First-principles data

With GGA-PBEsol, we obtain for Y6ScInN8 [C2/m] an average electron effective mass of 0.26 m₀. With GGA-PBE, we obtain for SnGeHf2O8 [Cmm2] (at 4 GPa) an average electron effective mass of 0.42 m₀. With LDA, we obtain for ordered Mg0.5Zn0.5O [Cm] (+2% biaxial strain in the (010) plane) an average electron effective mass of 0.25 m₀. Calculations on ordered Cd0.2Zn0.8O [I-4m2] with r²SCAN yield an average electron effective mass of 0.14 m₀. Calculations on ordered Ge2.5Si0.5N4 [I-4] (-1% biaxial strain in the (001) plane) with LAK yield an average electron effective mass of 0.28 m₀. With r²SCAN, we obtain for Ba2ScTaO6 [P4/mmm] (-2.4% biaxial strain in the (001) plane) (remark: doubtful) an average electron effective mass of 0.45 m₀. With LDA, we obtain for TaVO5 [P2/m] (remark: doubtful) an average electron effective mass of 0.78 m₀. With GGA-PBEsol, we obtain for HfZr2TiO8 [C222] (-2% uniaxial strain along [100]) an average electron effective mass of 0.85 m₀. With GGA-PBE, we obtain for ordered Na0.5Li0.5S [P-3m1] an average electron effective mass of 0.51 m₀. With GGA-PBE, we obtain for HfGe3O8 [Immm] (on the lattice of TiGe3O8) (remark: doubtful) an average electron effective mass of 0.28 m₀. Calculations on CsGeBr3 [Pm-3m] (on the lattice of CsSnBr3) with TASK yield an average electron effective mass of 0.22 m₀. Calculations on Cd3Zn2S3Se2 [R3m] (-4.5% uniaxial strain along [1-100], other dimensions held) with GGA-PBEsol yield an average electron effective mass of 0.11 m₀. With PBE+D3(BJ), we obtain for Al2PAs [R3m] (+3% uniaxial strain along [0001]) an average electron effective mass of 0.33 m₀. With GGA-PBE, we obtain for ordered Ge0.1875Si0.8125 [Cm] (+1.6% biaxial strain in the (001) plane, other dimensions held) an average electron effective mass of 0.28 m₀. Calculations on Ca2TiSnO6 [Pmm2] with GGA-PBEsol yield an average electron effective mass of 1.75 m₀. Calculations on MgSnV2O8 [Amm2] with LDA (remark: doubtful) yield an average electron effective mass of 1.02 m₀.